Computed values

1. hexagonal WSi2 (P6422), (0001) surface, 4.4 Å film: SevenNet-0 (machine-learned potential) surface energy per unit area 1.4 J/m²
2. TlGaPAs (R3m), (11-20) facet, film 8.3 angstroms in thickness: DFT-HSE06 electron affinity 3.9 eV
3. BaPtZnGa (R3m), neutral gallium-on-platinum antisite defect (Ga_Pt), simulation box of 32 atoms: DFT-PBE (remark: doubtful) near-Fermi-level density of states (DOS, window half-width ≈ 0.4 eV) 0.541 states/eV per atom
4. BN (F-43m), (110) facet, film 19.1 angstroms in thickness: DFT-r2SCAN electron affinity 3.8 eV; vs experiment: BN (cubic, F-43m): electron affinity = -0.3 eV
5. beta-NbNO, (010) facet, film 10.0 angstroms in thickness: SevenNet-l3i5 (machine-learned potential) surface energy per unit area 2.1 J/m²
6. YScN2 (P4/mmm), (110) surface, 9.5 Å film: r²SCAN+rVV10 electron affinity 2.9 eV
7. HfZrTi2O8 (C2): MACE-MPA-0 (machine-learned potential) energy of mixing ΔE_mix (reference states: HfTiO4 and ZrTiO4, both in space group C2) 1.755 meV atom⁻¹
8. IrPtO4 (P-3m1), neutral vacancy on the oxygen sublattice (V_O) (next to 3 Pt), simulation box of 24 atoms: DFT-PBE near-Fermi-level density of states (DOS, window half-width ≈ 0.4 eV) 0.421 states/eV per atom